Simulation summary

* dissociation of adsorbed AlCl₃ into adsorbed AlCl₂ and Cl on AlCl-precovered Ir(111) (4.8 AlCl per nm²), 1.03 nm² surface supercell: harmonic transition-state theory on rev-vdW-DF2 (remark: this method missed its lab check on clean surfaces' barriers; an adsorbed state may be short-lived) log10 of the forward rate constant in s⁻¹ at 200 °C 9.3, log10 of the forward rate constant in s⁻¹ at 300 °C 9.9, log10 of the forward rate constant in s⁻¹ at 400 °C 10.4
* diffusion of the W vacancy along the (112)[1-10] symmetric tilt grain boundary in C11b WSi2: r2SCAN meta-GGA (remark: not checked against measurements) defect segregation energy, E_seg, from the WSi₂ bulk to the boundary (negative for attraction) -0.79 eV
* reaction Ni(CH2CHCH2)(Cp)* → Ni(CH2CCH2)(Cp)* + H* on Si-terminated NiSi2(111) precovered with 5.2 I per nm², 1.15 nm² surface supercell: harmonic transition-state theory on optB88-vdW//rev-vdW-DF2 (remark: the same calculation in rev-vdW-DF2 missed its lab check on clean surfaces' barriers; any barrier to entering the layer is left out; may be too fast, as any rise to the separated fragments isn't counted) log10 of the reactive uptake coefficient at 300 °C, excluding site blocking by the layer -3.6
* SiOₓ glass (x = 1.5, simulated as Si₄₄O₆₆), one N2 molecule, at rest in the deepest energy well of a single cell, centered 3.02 Å from the closest atom of the undisturbed matrix, with a closest contact of 2.94 Å between N and O: r2SCAN+rVV10 (remark: the glass is a bond-switching model) net Bader charge on the molecule -0.01 e, molecular bond length 1.112 Å, displacement of the most displaced atom of the amorphous host 0.10 Å, glass deformation energy E_def 0.01 eV